{"compound": "amorphous InGaZnO4 of low density (4.75 g/cm³)", "system": "O atom (bonded to 2 Ga and 1 Zn; 2.78 Å from the defect) at an O vacancy holding two H (charge +2; as one H on metal and a hydroxyl; the missing O was bonded to 2 In and 1 Ga; nearest metals Ga at 1.7 Å, In at 2.0 Å, In at 2.4 Å, Ga at 3.3 Å and Zn at 3.8 Å)", "method": "LAK on r²SCAN geometries", "remark": "such values missed their lab check; a learned potential made the glass", "quadrupole coupling C_Q of ¹⁷O [MHz]": 5.06}